Computed values

AuSn (space group I4/mmm, no. 139) by PET-MAD-S 1.6 (machine-learned potential) → formation energy -0.04 eV per atom; vs observed: AuSn (hexagonal, P63/mmc): formation enthalpy -30.5 kJ/mol (298 K)
gamma-Mg2GeO4, +2.4% [001] uniaxial strain by hybrid DFT (HSE06) → computed smallest direct gap 5.112 eV; vs observed: Mg2GeO4 (spinel, Fd-3m): optical gap 5.1 eV (film, spectroscopic ellipsometry)
HfNbSe2Te2 (space group P-3m1, no. 164) by rVV10 (remark: without LO-TO splitting) → highest zone-center phonon 241 cm⁻¹
MgZn2SSe2 (space group P3m1, no. 156), lattice fixed to that of MgCd2SSe2 by DFT (r2SCAN) (remark: without LO-TO splitting) → highest zone-center phonon 325 cm⁻¹
VMoO5 (space group P4/n, no. 85) by HSE06+D3(BJ) → magnetic moment 0.14 μB per atom
LaCo3Pd2 (space group Cmmm, no. 65), -1% [010] uniaxial strain by r2SCAN+rVV10 → density of states within about 0.2 eV of the Fermi level 0.846 states/eV per atom, spin polarisation near the Fermi level -67.46 %, largest spin moment on one atom 1.900 μB, energy relative to the unstrained cell 0.687 meV/atom, uniaxial stress, positive in tension -1.185 GPa
SnSi7C8 (space group R3m, no. 160) by DFT (r2SCAN) → formation energy -0.14 eV per atom
IrRh (space group P-6m2) by DFT (r2SCAN) → lowest optical phonon at the zone centre (negative if imaginary) 141.8 cm⁻¹, resistivity from phonons at 300 K (in the basal plane) 11.90 μΩ cm, resistivity from phonons at 300 K (along c) 8.830 μΩ cm, electron-phonon coupling constant λ 0.578, electrons' mean free path at 300 K 4.438 nm
TiNbMoZn (space group P4mm, no. 99), -3% [001] uniaxial strain by PET-OMat-S (machine-learned potential) → lowest optical phonon at the zone centre (negative if imaginary) 139.4 cm⁻¹
BeHgS2 (space group P-4m2, no. 115), -0.75% [001] uniaxial strain by hybrid DFT (HSE06) → computed smallest direct gap 2.014 eV
Pd4S3O (space group I-42m) by DFT (r2SCAN) → volume 17.0 Å³ per atom
Cs2KAc3Te6 (space group C2/m, no. 12) by r2SCAN+D3(BJ) → computed band gap 2.22 eV
calcite (CaCO3), (10-10) plane strained biaxially by +2.25%, remaining dimensions unchanged by DFT (PBEsol) → computed band gap 4.92 eV
Au3Sn (space group Pmmn, no. 59) by DFT (PBEsol) (remark: without LO-TO splitting) → highest zone-center phonon 136 cm⁻¹
Bi3SbS3Te3 (space group Pm, no. 6), -0.8% [010] uniaxial strain by r2SCAN+D3(BJ) → computed band gap 0.68 eV
K4Se3S (space group P3m1) by hybrid DFT (HSE06) (remark: without LO-TO splitting) → highest zone-center phonon 373 cm⁻¹
VIr2Rh (space group P4/mmm, no. 123), (110) plane strained biaxially by +2%, remaining dimensions unchanged by r2SCAN+SOC → computed band gap 0.00 eV
HfNbC2 (space group R-3m, no. 166), biaxially strained by +1% in the (11-20) plane by hybrid DFT (HSE06) → computed band gap 0.00 eV
Pt6CdAg3 (space group Pm, no. 6) by PET-OMAD-S (machine-learned potential) → lowest optical phonon at the zone centre (negative if imaginary) 34.32 cm⁻¹
Ir5InAl4 (space group P4/mmm) by DFT (r2SCAN) → density of states within about 0.2 eV of the Fermi level 0.227 states/eV per atom
Zr4LiAg (space group P4/mmm) by GAM → density of states within about 0.4 eV of the Fermi level 0.815 states/eV per atom
CsNaCdS2 (space group I-4m2, no. 119) by BLYP → formation energy -1.18 eV per atom
Ru3Al5 (space group P-6m2) by hybrid DFT (HSE06) → computed band gap 0.00 eV
NaRhF6 (space group R-3, no. 148), (0001) plane strained biaxially by -2.4%, remaining dimensions unchanged by DFT (r2SCAN) (remark: without LO-TO splitting) → highest zone-center phonon 653 cm⁻¹